Formula; Symmetry; Theory; Result
Sc₅Ag; Cm; r2SCAN; "3d-projected electron count per Sc site in the occupied bands 1.9; occupied Sc 3d band centre relative to E_F -0.96 eV; 4d-projected electron count per Ag site in the occupied bands 9.7; occupied Ag 4d band centre relative to E_F -5.24 eV"
NiPdGaAl; F4̄3m; r2SCAN; "4p-projected electron count per Ga site in the occupied bands 2.4; occupied Ga 4p band centre relative to E_F -4.47 eV; 3p-projected electron count per Al site in the occupied bands 2.2; occupied Al 3p band centre relative to E_F -4.59 eV"
C₆H₇BrClN; Pca2₁; r2SCAN+rVV10; "2p-projected electron count per C site in the occupied bands 2.8; mean energy of the filled carbon 2p states measured from the valence band edge -4.45 eV; 1s-projected electron count per H site in the occupied bands 0.6; mean energy of the filled hydrogen 1s states measured from the valence band edge -6.10 eV; 2p-projected electron count per N site in the occupied bands 3.9; mean energy of the filled nitrogen 2p states measured from the valence band edge -7.79 eV"
Ba3Lu2O6; I4/mmm; r2SCAN; "5p-projected electron count per Ba site in the occupied bands 5.9; mean energy of the filled barium 5p states measured from the valence band edge -11.12 eV; 5d-projected electron count per Lu site in the occupied bands 1.5; mean energy of the filled lutetium 5d states measured from the valence band edge -2.06 eV; 4f-projected electron count per Lu site in the occupied bands 14; mean energy of the filled lutetium 4f states measured from the valence band edge -1.61 eV"
V₁₀Ga₆C; P3̄1m; r2SCAN; "3d-projected electron count per V site in the occupied bands 3.9; occupied V 3d band centre relative to E_F -1.60 eV; 4s-projected electron count per Ga site in the occupied bands 1.1; occupied Ga 4s band centre relative to E_F -6.90 eV; 4p-projected electron count per Ga site in the occupied bands 2.5; occupied Ga 4p band centre relative to E_F -2.82 eV"
KSCN (potassium thiocyanate); Pbcm; r2SCAN; "3p-projected electron count per S site in the occupied bands 4.4; mean energy of the filled sulfur 3p states measured from the valence band edge -1.90 eV"
C₁₆H₁₇NO₅; P1̄; r2SCAN+rVV10; "2p-projected electron count per N site in the occupied bands 3.9; mean energy of the filled nitrogen 2p states measured from the valence band edge -7.88 eV"
MnSiON; Pca21; r2SCAN; "2p-projected electron count per N site in the occupied bands 4.5; occupied N 2p band centre relative to E_F -5.13 eV"
C18H12F4MnN2O6; P-1; r2SCAN+rVV10; "2p-projected electron count per N site in the occupied bands 3.4; mean energy of the filled nitrogen 2p states measured from the valence band edge -5.35 eV; 1s-projected electron count per H site in the occupied bands 0.6; mean energy of the filled hydrogen 1s states measured from the valence band edge -7.47 eV; 3d-projected electron count per Mn site in the occupied bands 5.2; mean energy of the filled manganese 3d states measured from the valence band edge -1.80 eV"
ZrSi2; Fddd; r2SCAN; "4d-projected electron count per Zr site in the occupied bands 3.3; occupied Zr 4d band centre relative to E_F -2.19 eV; 3p-projected electron count per Si site in the occupied bands 2.7; occupied Si 3p band centre relative to E_F -3.21 eV"
RhPdB; C2/m; r2SCAN; "4d-projected electron count per Rh site in the occupied bands 8.2; occupied Rh 4d band centre relative to E_F -2.92 eV; 4d-projected electron count per Pd site in the occupied bands 9.2; occupied Pd 4d band centre relative to E_F -3.36 eV; 2p-projected electron count per B site in the occupied bands 2.3; occupied B 2p band centre relative to E_F -5.31 eV"
MgSn₃Cl₈; C222; r2SCAN+rVV10; "5s-projected electron count per Sn site in the occupied bands 2.0; mean energy of the filled tin 5s states measured from the valence band edge -5.36 eV; 5p-projected electron count per Sn site in the occupied bands 1.3; 3p-projected electron count per Cl site in the occupied bands 5.5; mean energy of the filled chlorine 3p states measured from the valence band edge -3.53 eV"
Ba₃Fe₂Sn₇; Cmmm; r2SCAN; "5p-projected electron count per Sn site in the occupied bands 3.0; occupied Sn 5p band centre relative to E_F -2.19 eV"
MgZn₂Br₆; C2/c; r2SCAN+rVV10; "3d-projected electron count per Zn site in the occupied bands 10; mean energy of the filled zinc 3d states measured from the valence band edge -5.77 eV; 4p-projected electron count per Br site in the occupied bands 5.6; mean energy of the filled bromine 4p states measured from the valence band edge -1.81 eV"
Hf₆ZnAs₂; P6̄2m; r2SCAN; "5d-projected electron count per Hf site in the occupied bands 3.2; occupied Hf 5d band centre relative to E_F -1.87 eV; 3d-projected electron count per Zn site in the occupied bands 9.9; occupied Zn 3d band centre relative to E_F -7.45 eV; 4s-projected electron count per As site in the occupied bands 1.5; occupied As 4s band centre relative to E_F -12.00 eV"
Ca₃Y₂Si₃O₁₂; Ia3̄d; r2SCAN; "4d-projected electron count per Y site in the occupied bands 1.2; mean energy of the filled yttrium 4d states measured from the valence band edge -2.75 eV; 3p-projected electron count per Si site in the occupied bands 0.9; mean energy of the filled silicon 3p states measured from the valence band edge -3.72 eV; 2p-projected electron count per O site in the occupied bands 5.2; mean energy of the filled oxygen 2p states measured from the valence band edge -2.06 eV"
Ba₃InSn₈; P3m1; r2SCAN; "5p-projected electron count per Ba site in the occupied bands 6.0; occupied Ba 5p band centre relative to E_F -14.32 eV; 5s-projected electron count per In site in the occupied bands 1.7; occupied In 5s band centre relative to E_F -4.46 eV; 5p-projected electron count per In site in the occupied bands 1.6; occupied In 5p band centre relative to E_F -2.84 eV"
C₁₅H₈F₃NO₂; Cc; r2SCAN+rVV10; "2p-projected electron count per N site in the occupied bands 3.5; mean energy of the filled nitrogen 2p states measured from the valence band edge -5.39 eV; 2p-projected electron count per F site in the occupied bands 5.1; mean energy of the filled fluorine 2p states measured from the valence band edge -5.80 eV"
MgGa₂Te₄; R3̄m; r2SCAN+rVV10; "4s-projected electron count per Ga site in the occupied bands 1.2; mean energy of the filled gallium 4s states measured from the valence band edge -7.41 eV; 4p-projected electron count per Ga site in the occupied bands 1.8; 5s-projected electron count per Te site in the occupied bands 1.7; mean energy of the filled tellurium 5s states measured from the valence band edge -11.21 eV; 5p-projected electron count per Te site in the occupied bands 4.5"
Sr2PtCu3Sb4; P-4m2; r2SCAN; "5p-projected electron count per Sb site in the occupied bands 4.0; occupied Sb 5p band centre relative to E_F -3.45 eV"
RbKSnSe3; P-1; r2SCAN+rVV10; "5p-projected electron count per Sn site in the occupied bands 2.1; 4p-projected electron count per Se site in the occupied bands 4.8; mean energy of the filled selenium 4p states measured from the valence band edge -1.22 eV"
ScAgAu₂Al₂; P3̄m1; r2SCAN; "3p-projected electron count per Al site in the occupied bands 2.5; occupied Al 3p band centre relative to E_F -3.81 eV"
Er3Ir3Ga8; Immm; r2SCAN; "4p-projected electron count per Ga site in the occupied bands 2.2; occupied Ga 4p band centre relative to E_F -3.61 eV"
TiTaCo₂Ir₂Zn₂; P4̄m2; r2SCAN; "3d-projected electron count per Ti site in the occupied bands 2.9; occupied Ti 3d band centre relative to E_F -2.42 eV; 5d-projected electron count per Ta site in the occupied bands 4.1; occupied Ta 5d band centre relative to E_F -3.31 eV; 3d-projected electron count per Co site in the occupied bands 7.9; occupied Co 3d band centre relative to E_F -2.02 eV"
CsAg₂Br₂F; P2₁/m; r2SCAN+rVV10; "5p-projected electron count per Cs site in the occupied bands 6.0; mean energy of the filled cesium 5p states measured from the valence band edge -7.54 eV; 4d-projected electron count per Ag site in the occupied bands 9.9; mean energy of the filled silver 4d states measured from the valence band edge -2.23 eV; 4p-projected electron count per Br site in the occupied bands 5.6; mean energy of the filled bromine 4p states measured from the valence band edge -2.38 eV"
CsCl₂; I4/mmm; r2SCAN+rVV10; "5p-projected electron count per Cs site in the occupied bands 6.0; mean energy of the filled cesium 5p states measured from the valence band edge -6.17 eV; 3p-projected electron count per Cl site in the occupied bands 5.4; mean energy of the filled chlorine 3p states measured from the valence band edge -1.43 eV"
CsAu(IO3)4; C2; r2SCAN; "5p-projected electron count per Cs site in the occupied bands 6.0; mean energy of the filled cesium 5p states measured from the valence band edge -5.18 eV; 5d-projected electron count per Au site in the occupied bands 8.8; mean energy of the filled gold 5d states measured from the valence band edge -3.36 eV; 5p-projected electron count per I site in the occupied bands 2.3; mean energy of the filled iodine 5p states measured from the valence band edge -4.76 eV"
Li₈Ce₇Ge₁₀; Cmmm; r2SCAN; "5d-projected electron count per Ce site in the occupied bands 2.2; occupied Ce 5d band centre relative to E_F -1.97 eV; 4f-projected electron count per Ce site in the occupied bands 1.1; occupied Ce 4f band centre relative to E_F -0.23 eV; 4s-projected electron count per Ge site in the occupied bands 1.4; occupied Ge 4s band centre relative to E_F -7.93 eV"
TlBiZn₂Cl₈; R3̄; r2SCAN+rVV10; "3d-projected electron count per Zn site in the occupied bands 10; mean energy of the filled zinc 3d states measured from the valence band edge -5.31 eV; 3p-projected electron count per Cl site in the occupied bands 5.6; mean energy of the filled chlorine 3p states measured from the valence band edge -1.84 eV"
Sr₂Pt₃AuZn₄; P4̄m2; r2SCAN; "5d-projected electron count per Pt site in the occupied bands 9.5; occupied Pt 5d band centre relative to E_F -3.04 eV; 5d-projected electron count per Au site in the occupied bands 9.8; occupied Au 5d band centre relative to E_F -4.93 eV; 3d-projected electron count per Zn site in the occupied bands 10; occupied Zn 3d band centre relative to E_F -7.36 eV"
Ag2AlTe3; Cc; r2SCAN+rVV10; "4d-projected electron count per Ag site in the occupied bands 9.8; occupied Ag 4d band centre relative to E_F -4.01 eV; 3p-projected electron count per Al site in the occupied bands 1.8; 5s-projected electron count per Te site in the occupied bands 1.7; occupied Te 5s band centre relative to E_F -11.17 eV; 5p-projected electron count per Te site in the occupied bands 4.5"
Pd₂AuAl₂; P4/mbm; r2SCAN; "4d-projected electron count per Pd site in the occupied bands 9.4; occupied Pd 4d band centre relative to E_F -3.78 eV; 5d-projected electron count per Au site in the occupied bands 9.7; occupied Au 5d band centre relative to E_F -4.71 eV; 3p-projected electron count per Al site in the occupied bands 2.3; occupied Al 3p band centre relative to E_F -3.98 eV"